crystal; space group; system; functional; remark; result; measured
chalcopyrite AgGaTe2; -; uniaxial [110] strain of +0.5%; PBEsol; doubtful: the gap is so narrow that the bands may be inverted; hole mass (harmonic mean over directions) 0.075 m_e; -
CsPbCO3H; P-6m2; P = 1.5 GPa; r²SCAN; -; hole mass (harmonic mean over directions) 0.181 m_e; -
C6H14Fe2N4O4S2; P-1; -; r²SCAN+rVV10; doubtful; hole mass (harmonic mean over directions) 4.045 m_e; -
SrS3; Aea2; -2.4% isotropic strain within the (001) plane; r²SCAN; -; "hole mass (harmonic mean over directions) 0.765 m_e; energy relative to the unstrained cell 5.141 meV/atom; mean in-plane stress, positive in tension -1.253 GPa"; -
KLi2IrH6; P-3m1; -; LDA; -; "hole mass (harmonic mean over directions) 0.999 m_e; shear modulus (Hill average) 10.09 GPa; Young's modulus (Hill average) 26.56 GPa; elastic constant C11 58.18 GPa; elastic constant C12 9.93 GPa"; -
CaSnO3; R-3; +2.25% shear strain between [0001] and [1-100]; r²SCAN; doubtful; hole mass (harmonic mean over directions) 2.203 m_e; -
PbHfS3; R3c; -2.4% isotropic strain within the (0001) plane; LDA; -; hole mass (harmonic mean over directions) 0.554 m_e; -
PbZrO3; Amm2; -; optB88-vdW; -; hole mass (harmonic mean over directions) 0.614 m_e; -
Mg2Sb2O7; C2/m; -; PBEsol; -; "hole mass (harmonic mean over directions) 4.091 m_e; shear modulus (Hill average) 36.74 GPa; Young's modulus (Hill average) 97.06 GPa; Poisson's ratio (Hill average) 0.321; longitudinal speed of sound in a polycrystal 5.604 km/s"; -
CsCN; R3m; -; r²SCAN; -; hole mass (harmonic mean over directions) 2.200 m_e; -
PbLa2O4; Cmcm; -; TASK; -; hole mass (harmonic mean over directions) 1.212 m_e; -
Mg2Mn2S3Se; Cm; ε = +3% along [001], all other strain components zero; r²SCAN; -; "hole mass (harmonic mean over directions) 0.955 m_e; largest spin moment on one atom 4.378 μB; energy relative to the unstrained cell 6.016 meV/atom; uniaxial stress, positive in tension 2.749 GPa"; -
Al2Ga2S5Se; C2; -1.5% isotropic strain within the (001) plane; PBEsol; -; "hole mass (harmonic mean over directions) 0.598 m_e; energy relative to the unstrained cell 5.376 meV/atom; mean in-plane stress, positive in tension -3.130 GPa"; -
W2MoSe6; P-6m2; +1.5% isotropic strain within the (0001) plane; GFN1-xTB (tight binding); doubtful: it relaxed to a cell whose proportions differ from the given one's by over 8%; "hole mass (harmonic mean over directions) 0.703 m_e; energy relative to the unstrained cell 4.858 meV/atom; mean in-plane stress, positive in tension 2.566 GPa"; -
CTe2; P42/mnm; -; r²SCAN+D3(BJ); doubtful: two programs disagree under rVV10; hole mass (harmonic mean over directions) 0.813 m_e; -
C18H12N4; P-1; -; r²SCAN+D3(BJ); doubtful; hole mass (harmonic mean over directions) 0.781 m_e; -
RbIBr2; R-3m; +2.4% uniaxial strain along [0001], other dimensions held; LDA; -; "hole mass (harmonic mean over directions) 1.665 m_e; energy relative to the unstrained cell 1.611 meV/atom; uniaxial stress, positive in tension 0.460 GPa"; -
In5Br4I; C2/m; [001]–[010] shear strain: +3.6%; WC; doubtful; hole mass (harmonic mean over directions) 0.233 m_e; -
AlHf2NbO8; I-4m2; -; mBJ; -; hole mass (harmonic mean over directions) 2.721 m_e; -
YScCu2O4; P-3m1; -3.6% isotropic strain within the (0001) plane; r²SCAN; doubtful; hole mass (harmonic mean over directions) 1.516 m_e; -
Pb3SnSe2Te2; P4mm; -; r²SCAN; -; hole mass (harmonic mean over directions) 0.123 m_e; -
cyclohexasulfur (S); -; -; rev-vdW-DF2; -; hole mass (harmonic mean over directions) 2.113 m_e; -
α-HgS; -; [1-100]–[11-20] shear strain: +4.5%; rev-vdW-DF2; -; "hole mass (harmonic mean over directions) 0.922 m_e; energy relative to the unstrained cell 2.228 meV/atom; shear stress 0.655 GPa"; -
In4GaBN6; P3; -; r²SCAN; -; hole mass (harmonic mean over directions) 0.253 m_e; -
Fe4Sb4Se3S; P1; -; r²SCAN; doubtful; hole mass (harmonic mean over directions) 0.986 m_e; -
ZnCdSe4; P21/c; +4.5% shear strain between [001] and [010]; PBEsol; -; "hole mass (harmonic mean over directions) 0.364 m_e; energy relative to the unstrained cell 3.910 meV/atom; shear stress 1.260 GPa"; -
SrCuSF; P4/nmm; -; HSEsol; doubtful; hole mass (harmonic mean over directions) 0.848 m_e; -
CIN; R3m; P = 1 GPa; rVV10; -; hole mass (harmonic mean over directions) 2.270 m_e; -
AuScO2; R-3m; -; r²SCAN; -; "hole mass (harmonic mean over directions) 0.405 m_e; shear modulus (Hill average) 44.33 GPa; Young's modulus (Hill average) 121.1 GPa; elastic constant C11 216.0 GPa; elastic constant C12 75.73 GPa"; -
C24H14N2O2Te2; P21/c; -; PBEsol; doubtful; hole mass (harmonic mean over directions) 4.285 m_e; -
GaCuS2; R-3m; -; r²SCAN; -; hole mass (harmonic mean over directions) 0.634 m_e; GaCuS2 (chalcopyrite, I-42d): hole mass = 0.69 m_e
BeHgZn2S4; R3m; -; r²SCAN; -; hole mass (harmonic mean over directions) 0.538 m_e; -